First-principles data

| Formula | Symmetry | System | Functional | Remark | Result |
|---|---|---|---|---|---|
| NbPSe | Immm | (001) slab, 12.4 Å slab | DFT-LDA | - | electronic density of states near the Fermi level (within about 0.2 eV) 0.423 states/eV per atom |
| MoNiSi | F-43m | (110) surface, 7.9 Å film | GGA-PBE | - | electronic density of states near the Fermi level (within about 0.2 eV) 1.078 states/eV per atom; spin polarisation in the vicinity of the Fermi level 32.27 %; highest spin moment of any atom 0.748 μ_B |
| Ag2CuAl | Cm | - | r²SCAN | - | electronic density of states near the Fermi level (within about 0.2 eV) 0.258 states/eV per atom; mean Fermi velocity ⟨v_F⟩ 10.69 10⁵ m/s |
| TiW | Cmmm | (010) slab, 9.1 Å slab | GGA-PBEsol | - | electronic density of states near the Fermi level (within about 0.2 eV) 1.476 states/eV per atom |
| Fe2RhCo | Cmcm | (001) slab, 4.1 Å slab | GGA-PBE | - | electronic density of states near the Fermi level (within about 0.2 eV) 0.709 states/eV per atom; spin polarisation in the vicinity of the Fermi level -62.06 %; highest spin moment of any atom 3.030 μ_B |
| BaCr2As2 | I4/mmm | (101) slab, 3.8 Å slab | GGA-PBEsol | not the ground state | electronic density of states near the Fermi level (within about 0.2 eV) 0.447 states/eV per atom; spin polarisation in the vicinity of the Fermi level 40.74 %; highest spin moment of any atom 3.211 μ_B |
| PdCrSb2 | P-3m1 | (10-10) slab, 3.5 Å slab | GGA-PBEsol | - | electronic density of states near the Fermi level (within about 0.2 eV) 0.658 states/eV per atom; spin polarisation in the vicinity of the Fermi level 33.59 %; highest spin moment of any atom 3.497 μ_B |
| ZrSnSe4 | C2/m | ultrathin sheet, layer count 2 | DFT-LDA | - | electronic density of states near the Fermi level (within about 0.2 eV) 0.253 states/eV per atom |